GGA-PBEsol predicts that monoclinic LaIrO5 [C2/c] has a density of states within about 0.4 eV of the Fermi level of 0.679 states/eV per atom, a spin polarisation near the Fermi level of 9.23 % and a largest spin moment on one atom of 0.328 μB.

r2SCAN+SOC predicts that Zn_Cu in trigonal BaMgCu2Si2 [P-3m1] (25% Zn doping) has a density of states within about 0.4 eV of the Fermi level of 0.367 states/eV per atom.

r2SCAN meta-GGA gives a neutral Zn-on-Cu antisite (site 1 of 4) in Cu9ZnGa2 [P4/mmm] (48-atom cell) a density of states within about 0.4 eV of the Fermi level of 0.275 states/eV per atom.

SCAN predicts that hexagonal Ba2SrAg6 [P6/mmm] has a density of states within about 0.4 eV of the Fermi level of 0.386 states/eV per atom.

HSE06 hybrid DFT gives Ru_Ta (site 1 of 3) in trigonal Ta3Nb2C2N3 [P3m1] (1 of 12 replaced) a density of states within about 0.4 eV of the Fermi level of 0.258 states/eV per atom.

HSE06 hybrid DFT predicts that neutral Ag_Pd in CuPt-type PdAg (simulation box of 32 atoms) has a density of states within about 0.4 eV of the Fermi level of 0.298 states/eV per atom.

HSE12s gives Au_Rh (site 1 of 3) in tetragonal La2Rh4Ge3Si [P-4m2] (1 of 16 replaced) a density of states within about 0.4 eV of the Fermi level of 0.493 states/eV per atom.

HSE03 gives neutral v_Au (site 3 of 3) in tetragonal Sr2MgAu4Ge3 [P-4m2] (simulation box of 30 atoms) a density of states within about 0.4 eV of the Fermi level of 0.373 states/eV per atom.

r2SCAN meta-GGA predicts that neutral v_Fe (site 2 of 4) in rhombohedral Ti3Fe8Al [R3m] (simulation box of 36 atoms) (remark: doubtful: the average over energy may be far from the value at the Fermi level itself, and can even change the other way) has a density of states within about 0.4 eV of the Fermi level of 0.608 states/eV per atom.

DFT-LDA predicts that TaVW4Mo2 [P-4m2] has a density of states within about 0.4 eV of the Fermi level of 0.466 states/eV per atom.

r2SCAN meta-GGA predicts that Hf_Ti (14-fold site) in trigonal Ti10Sn7 [P-31m] (1 of 20 replaced) has a density of states within about 0.4 eV of the Fermi level of 0.812 states/eV per atom.

BEEF-vdW gives Sr6Cu5AgZn6 [P-6] a density of states within about 0.4 eV of the Fermi level of 0.592 states/eV per atom.

GGA-PBEsol gives Ti_Zr (site 2 of 2) in triclinic CaSc2Zr3N6 [P-1] (1 of 9 replaced) a density of states within about 0.4 eV of the Fermi level of 0.211 states/eV per atom.

HSE06 hybrid DFT predicts that orthorhombic Sc6Ru5Fe [Immm] has a density of states within about 0.4 eV of the Fermi level of 0.433 states/eV per atom, a spin polarisation near the Fermi level of -5.13 % and a largest spin moment on one atom of 3.061 μB.

rMS-RPBEl gives Nb6Ta3Mo2Ti [Immm] a density of states within about 0.4 eV of the Fermi level of 1.221 states/eV per atom.

r2SCAN meta-GGA gives Ni_Co in tetragonal CoIn5 [I4/mcm] (1 of 4 replaced) a density of states within about 0.4 eV of the Fermi level of 0.473 states/eV per atom.